| Compound | Symmetry | System | Method | Remark | Result |
|---|---|---|---|---|---|
| amorphous Ga-Zn mixed oxide with a molar Ga-to-Zn ratio of 5:1 | - | O atom (neighbours Ga at 1.89 Å (which has 4 O), Ga at 1.94 Å (4 O), Zn at 2.01 Å (4 O); 2.6 Å from the defect) at an O vacancy holding one H (charge 0; as H on metal; the missing O was bonded to 3 Ga; nearest metals Ga at 1.6 Å, Ga at 1.7 Å, Ga at 1.9 Å, Zn at 3.2 Å and Ga at 3.3 Å) | LAK on r²SCAN geometries | a learned potential made the glass; this form is never the stable one in HSE06 | l = 0 component of the spin population in the atom's PAW augmentation sphere 0.021 electrons; n_p↑ − n_p↓ within the atomic PAW sphere 0.088 electrons |
| InP | #216 | Na interstitial at the (111) CTB, twinned by rotation, not reflection, net charge +1 | r²SCAN (VASP) | not checked against measurements; uncertain by about 0.005 eV from the potential step across the fault | minimum segregation energy over sites in the planar fault, for the side of the polar fault on which the defect has the lower energy, negative if bound to the fault -0.270 eV |
| the gas-phase reaction GeMe3(OPh) → GeMe3 + OPh | - | - | a collision-limit estimate on ωB97M(2)//PBE0-D3(BJ) | not checked against measurements | log10 of an upper bound on the high-pressure rate constant in s⁻¹ at 200 °C -17.9; log10 of an upper bound on the high-pressure rate constant in s⁻¹ at 300 °C -11.4; log10 of an upper bound on the high-pressure rate constant in s⁻¹ at 400 °C -6.8 |
| brookite TiO2(001) (Pbca, free-standing slab, 6 cation layers) | - | Miller indices referred to a 9.2 × 5.4 × 5.1 Å cell, 2 NH3 adsorbed per 50 Å² surface cell on each side | one-shot HSE06 on r²SCAN+rVV10 orbitals and geometries | not checked against measurements | surface energy γ (mean of both faces, relative to the crystal and free NH3 at 0 K) 0.46 J m-2; total-energy change on adsorption per NH3 added to the pristine slab (negative if stabilizing) -0.755 eV |